{"formula": "In₃Te₄", "sg": "R3̄m", "case": "Cr at the In position (Cr(In)) (site 1 of 2), 1 in every 12 substituted", "xc": "vdW-DF-cx", "near-Fermi-level density of states (DOS, window half-width ≈ 0.4 eV) [states/eV per atom]": 0.303, "spin polarization around the Fermi energy [%]": 10.44, "total spin moment per cell [μB]": 3.732, "largest local magnetic moment (spin contribution) [μB]": 3.696}
{"formula": "Ru₃NiAl₄", "sg": "Pmmm", "case": "Co at the Ni position (Co(Ni)), doped with 25% cobalt", "xc": "r2SCAN+rVV10", "near-Fermi-level density of states (DOS, window half-width ≈ 0.4 eV) [states/eV per atom]": 0.588}
{"formula": "Y2ZrInO", "sg": "P4/mmm", "xc": "optB88-vdW", "near-Fermi-level density of states (DOS, window half-width ≈ 0.4 eV) [states/eV per atom]": 0.702}
{"formula": "TiSnTaSe₆", "sg": "P3m1", "xc": "r²SCAN", "near-Fermi-level density of states (DOS, window half-width ≈ 0.4 eV) [states/eV per atom]": 0.303}
{"formula": "ScHfCu", "sg": "I4mm", "case": "neutral Hf self-interstitial (Hfᵢ), periodic cell with 27 atoms", "xc": "r²SCAN", "near-Fermi-level density of states (DOS, window half-width ≈ 0.4 eV) [states/eV per atom]": 0.952}
{"formula": "Mg₄In₃", "sg": "P6₃/m", "case": "Pb at the Mg position (Pb(Mg)) (next to 9 In and 3 Mg), 1 in every 16 substituted", "xc": "r²SCAN", "near-Fermi-level density of states (DOS, window half-width ≈ 0.4 eV) [states/eV per atom]": 0.413}
{"formula": "V₃Pt₂", "sg": "Fmmm", "xc": "r²SCAN", "near-Fermi-level density of states (DOS, window half-width ≈ 0.4 eV) [states/eV per atom]": 0.812}
{"formula": "MgLaCuGa", "sg": "F4̄3m", "xc": "HSE06", "near-Fermi-level density of states (DOS, window half-width ≈ 0.4 eV) [states/eV per atom]": 0.363}